Simulation summary

r²SCAN+rVV10 predicts that a single SiSe sheet adopting the SnS crystal structure (geometry optimization started from a polar phase) (remark: not checked against measurements; another form is lower than the polar one) has a min. Si-Se bond length (Si CN 5) of 2.44 Å and a longest Si–Se bond length (5-fold coordinated Si) of 3.62 Å.